We ran r²SCAN on Lu2In2GaN5 [R-3m] and found that its mean electron effective mass is 0.16 electron masses.

When SrMgAl4 [P6/mmm] is calculated with mBEEF, the volume is 22.3 Å³ per atom.

When intermetallic ZrAgAl [P-6m2, hexagonal] (+1.5% uniaxial deformation along [0001]) is calculated with MACE-MPA-0 (machine-learned potential), the energy relative to the unstrained cell is 1.219 meV/atom and the uniaxial stress, positive in tension is 1.373 GPa.

When Si3C [Imm2, orthorhombic] is calculated with PBEsol, the formation energy is 0.42 eV per atom.

When the lithium calcium silver bromide LiCa2AgBr6 [R3, rhombohedral] (+4.5% uniaxial deformation along [1-100]) is calculated with PBEsol+D3, the energy relative to the unstrained cell is 2.988 meV/atom and the uniaxial stress, positive in tension is 0.778 GPa.

When intermetallic NbMoRu [P4/nmm, tetragonal] is calculated with SevenNet-l3i5 (machine-learned potential), the formation energy is -0.10 eV per atom.

We ran PBEsol on the cadmium mercury zinc selenide Cd3HgZn2Se6 [P3m1, trigonal] and found that its bulk modulus is 55 GPa.

When intermetallic NiAgIn4 [P4/mmm, tetragonal] is calculated with AM05, the calculated band gap is 0.00 eV.